DFT results

the transition state of the gas-phase protolysis TaF5 + HCl → TaClF4 + HF, singlet path by ωB97X-D3(BJ) -> r(Ta–F) for the bond being broken 2.08 Å, MBO(Ta–F) for the breaking bond 0.55, r(H–Cl) for the bond being broken 1.52 Å, MBO(H–Cl) for the breaking bond 0.54, distance between the Ta and Cl atoms of the bond being made 2.57 Å, Mayer bond order of the forming Ta-Cl bond 0.57
gaseous TaF3Cl, name: chlorotrifluorotantalum by ωB97X-D3(BJ) -> tantalum–fluorine distance (centre to ligand) 1.869 Å, Ta–Cl separation 2.289 Å, Cl-Ta-F bond angle (min.) 99 deg, maximum Cl-Ta-F angle 134 deg, θ_min(F–Ta–F) 97 deg, θ_max(F–Ta–F) 138 deg